First-principles data

V$_{2}$IrRh in Cmmm, m/n superlattice, m = 2, n = 2 | HSE06 | ΔH$_{f}$: -0.7 eV/atom
YTaN$_{2}$ in P6$_{3}$/mmc | r2SCAN | density: 10.23 g/cm^3 | average nearest-neighbor distance: 2.272 angstrom | cell length a: 3.175 angstrom | cell parameter along the c axis: 11.07 angstrom | mean bond length at the Y site for 6-fold coordination: 2.351 angstrom
MnCo$_{2}$Al$_{2}$Ga$_{2}$ in P4mm, m/n superlattice, m = 1, n = 1 | PET-OMat-S (machine-learned potential) | isotropic shear modulus μ (Hill approximation): 70.32 GPa | Hill-averaged Young's modulus: 179.7 GPa | maximum zone-centre vibrational frequency of the computational cell: 377.7 cm^-1 | isotropic Poisson ratio (VRH): 0.278 | v$_{L}$ (polycrystal): 5.941 km s⁻¹ | aggregate shear-wave velocity V$_{S}$: 3.297 km s⁻¹
Mo$_{2}$NiPt in Pmm2, m/n superlattice, m = 3, n = 3 | r2SCAN | ΔH$_{f}$: -0.1 eV/atom
CsGdS$_{2}$ in R$\bar{3}$m | PBEsol+U | calculated energy gap: 1.8 eV
Ga$_{2}$AlInO$_{4}$ in R$\bar{3}$m, m/n superlattice, m = 2, n = 2 | r2SCAN | density: 5.906 g/cm^3 | average nearest-neighbor distance: 2.022 angstrom | cell length a: 2.991 angstrom | cell parameter along the c axis: 75.16 angstrom | mean bond length at the Al site for 6-fold coordination: 1.961 angstrom | mean bond length at the In site for 6-fold coordination: 2.121 angstrom
MnRhZn2 in P4/mmm | r2SCAN | N(E) within ~0.4 eV of E$_{F}$: 0.448 states/eV per atom | spin polarization around the Fermi energy: -35.69 % | maximum zone-centre vibrational frequency of the computational cell: 244.5 cm^-1 | highest spin moment of any atom: 4.029 Bohr magnetons | orbital part of the moment on the most strongly magnetic element: 0.004 Bohr magnetons
Cu3Sn in P63/mmc | PBEsol | calculated energy gap: 0.0 eV [measured: Cu3Sn (phase not stated): band gap 0 eV (a metal, no gap)]
NdPt$_{2}$Si$_{2}$ in I4/mmm | PBEsol+SOC | net magnetization: 0.7 μ_B/atom
BaSr$_{2}$TeS$_{2}$ in Cc | r2SCAN | ΔH$_{f}$: -2.3 eV/atom
TiPd$_{2}$Al in P6$_{3}$/mmc | PBEsol | atomic volume: 16 Å³/atom
VCrB2 in C2/m, 2 + 2 superlattice | PET-OMat-S (machine-learned potential) | atomic volume: 9 Å³/atom
WMoRuRh in P4/mmm, m/n superlattice, m = 2, n = 2 | PET-OMat-S (machine-learned potential) | ΔH$_{f}$: -0.1 eV/atom
Gd$_{4}$BiSbO$_{4}$ in P4/mmm, m/n superlattice, m = 1, n = 1 | HSE06 | net magnetization: 2.8 μ_B/atom
Sr$_{4}$SbBiO in I4mm | MACE-MPA-0 (machine-learned potential) | isotropic shear modulus μ (Hill approximation): 24.57 GPa | Hill-averaged Young's modulus: 61.06 GPa | elastic stiffness constant C$_{11}$: 78.18 GPa | elastic stiffness constant C$_{12}$: 19.47 GPa | elastic stiffness constant C$_{13}$: 23.88 GPa | elastic stiffness constant C$_{33}$: 65.54 GPa
Sc4AuAg2Cd in R-3m | SevenNet-0 (machine-learned potential) | ΔH$_{f}$: -0.5 eV/atom